r²SCAN gives HfSe2 in Pa-3, no. 205 (remark: doubtful: it includes the strain energy of another functional's geometry) a ΔE vs. 1T structure of 311.6 meV atom⁻¹.
r²SCAN gives CrS2 in Fd-3m, no. 227 (initial structure: R-3m) (remark: doubtful: it includes the strain energy of another functional's geometry) a ΔE vs. 1T structure of 21.57 meV atom⁻¹.
revPBE predicts that HfS2 in Pa-3, no. 205 (remark: doubtful: it includes the strain energy of another functional's geometry) has a ΔE vs. 1T structure of 282.1 meV atom⁻¹.
DFT-LDA predicts that CrTe2 in Pa-3, no. 205 (remark: doubtful: it includes the strain energy of another functional's geometry) has a ΔE vs. 1T structure of 35.75 meV atom⁻¹.